DFT results

* Mg3PdAu5Zn3 in Imm2: hybrid DFT (HSE06) mean atomic volume 16 Å³ per atom